Calculated properties

Y8C2BiSb3 (Amm2); DFT (r2SCAN); average bond length from Bi to its 9 closest atoms 3.342 Å